Simulation summary

1. Au₂Al in P6̄2m: LDA (VWN) D(E) averaged from about 0.2 eV below to about 0.2 eV above EF 0.339 states/eV per atom
2. BaMgIn₃ in I4̄m2: PBEsol+SOC D(E) averaged from about 0.2 eV below to about 0.2 eV above EF 0.332 states/eV per atom
3. WV₂C₂ in R3̄m: hybrid DFT (HSE06) D(E) averaged from about 0.2 eV below to about 0.2 eV above EF 0.561 states/eV per atom
4. Hf₂Zr₂O in P4/mmm: AM05 D(E) averaged from about 0.2 eV below to about 0.2 eV above EF 0.719 states/eV per atom
5. Cu3Sn in P63/mmc, +1% biaxial strain in the (0001) plane: DFT (LDA) D(E) averaged from about 0.2 eV below to about 0.2 eV above EF 0.278 states/eV per atom, strain energy Es 1.576 meV/atom, half-trace of the in-plane stress tensor (compression negative) 1.780 GPa
6. LaHf₂In₃ in P4/mmm: rMS-RPBEl D(E) averaged from about 0.2 eV below to about 0.2 eV above EF 0.755 states/eV per atom
7. ScNb₂Al₄ in I4/mmm, on the lattice of ScW2Al4: DFT (r2SCAN) D(E) averaged from about 0.2 eV below to about 0.2 eV above EF 0.425 states/eV per atom
8. SrNiSi in P4/nmm: hybrid DFT (HSE06) D(E) averaged from about 0.2 eV below to about 0.2 eV above EF 0.513 states/eV per atom
9. NbAl₃ in P4/mmm: WC D(E) averaged from about 0.2 eV below to about 0.2 eV above EF 0.448 states/eV per atom, avg. Fermi velocity vF 5.664 10⁵ m/s
10. Pd₄AuSn in C2/m, +1.5% uniaxial strain along [001], other dimensions held: SOGGA D(E) averaged from about 0.2 eV below to about 0.2 eV above EF 0.428 states/eV per atom, strain energy Es 2.660 meV/atom, σ_uniaxial (tensile > 0) 3.564 GPa
11. MoZn₇ in Fm3̄m: DFT-PBEsol D(E) averaged from about 0.2 eV below to about 0.2 eV above EF 0.299 states/eV per atom
12. LaTi₂Ni in P4/mmm: BEEF-vdW D(E) averaged from about 0.2 eV below to about 0.2 eV above EF 1.467 states/eV per atom
13. TaV4Mo3 in P4/mmm: DFT-PBEsol D(E) averaged from about 0.2 eV below to about 0.2 eV above EF 1.037 states/eV per atom
14. Ag₂Au in I4/mmm, +1% biaxial strain in the (001) plane: SCAN D(E) averaged from about 0.2 eV below to about 0.2 eV above EF 0.269 states/eV per atom, avg. Fermi velocity vF 12.07 10⁵ m/s, strain energy Es 0.967 meV/atom, half-trace of the in-plane stress tensor (compression negative) 0.869 GPa
15. YNiB₂ in Amm2, on the lattice of YNiC2: vdW-DF3-opt1 D(E) averaged from about 0.2 eV below to about 0.2 eV above EF 0.696 states/eV per atom, avg. Fermi velocity vF 2.545 10⁵ m/s
16. SrPtP₂ in P2/m, on the lattice of SrPtAs2: DFT (r2SCAN) D(E) averaged from about 0.2 eV below to about 0.2 eV above EF 0.114 states/eV per atom
17. SrAg₂GaSn in I4mm: hybrid DFT (HSE06) D(E) averaged from about 0.2 eV below to about 0.2 eV above EF 0.362 states/eV per atom
18. CsCl-type RhIn in Pm3̄m, -2% biaxial strain in the (001) plane: hybrid DFT (HSE06) D(E) averaged from about 0.2 eV below to about 0.2 eV above EF 0.262 states/eV per atom, avg. Fermi velocity vF 8.214 10⁵ m/s, half-trace of the in-plane stress tensor (compression negative) 0.356 GPa
19. Rh2AlSi2 in P-3m1, on the lattice of Ni2AlSi2: r2SCAN+rVV10 D(E) averaged from about 0.2 eV below to about 0.2 eV above EF 0.176 states/eV per atom
20. HgPdAu₆ in I4/mmm: DFT (r2SCAN) (remark: doubtful) D(E) averaged from about 0.2 eV below to about 0.2 eV above EF 0.301 states/eV per atom
21. ZrNbVW in F-43m, on the lattice of TiNbVW: r2SCAN+D3(BJ) D(E) averaged from about 0.2 eV below to about 0.2 eV above EF 1.283 states/eV per atom, avg. Fermi velocity vF 4.672 10⁵ m/s, unscreened plasma energy averaged over polarisation directions 7.413 eV, orientation-averaged ρλ product 4.836 10⁻¹⁶ Ω m²
22. PtCu in P4/nmm: HISS+SOC D(E) averaged from about 0.2 eV below to about 0.2 eV above EF 0.342 states/eV per atom, avg. Fermi velocity vF 8.198 10⁵ m/s
23. Ca₂AuAl₇ in P4mm: DFT-PBEsol D(E) averaged from about 0.2 eV below to about 0.2 eV above EF 0.234 states/eV per atom, arithmetic mean of the Voigt and Reuss shear moduli 42.24 GPa, Young's modulus E in the Hill approximation 105.5 GPa, elastic stiffness c11 106.3 GPa, elastic stiffness c12 51.28 GPa, elastic stiffness c13 41.54 GPa
24. CoW in Pm3̄m, on the lattice of CoFe: DFT (r2SCAN) D(E) averaged from about 0.2 eV below to about 0.2 eV above EF 0.696 states/eV per atom, spin polarization near the Fermi level 12.80 %, largest atomic spin magnetic moment 1.655 μ_B